First-principles data

| Formula | System | Method | Remark | Ionization potential change ΔI compared with the bare slab (bulk valence band top to vacuum level, both faces averaged) [eV] |
|---|---|---|---|---|
| isolated slab with 6 metal-atom layers built from bulk ferroelectric Pca21 Hf0.5Zr0.5O2 in the (010) orientation | polar axis: c, ordering: alternate Hf and Zr planes, adsorbate loading per face: 2 NH3 per 27 Å² | HSE06 on r2SCAN+rVV10 geometries | not checked against measurements; the bare film is only metastable; sensitive to the arrangement of H | -3.28 |